Computed values

α-cristobalite SiO2(101) slab bearing 4.9 single silanols (≡Si-OH) per square nanometer of surface, band of the torsion of OH bonded to Si (one mode per cell) at the reacting site after the step Zn-O-H* + Hf(NMe2)4 → Zn-O-Hf(NMe2)3* + HNMe2 (earlier: ZnMe2 binds at O-H and loses Me as CH4, then H2O replaces the grafted group's Me with OH, releasing CH4), in-plane cell area of 1.6 nm²; PBEsol (remark: such values missed their lab check in r2SCAN+rVV10; the product may have lower forms); harm. freq. 975 cm⁻¹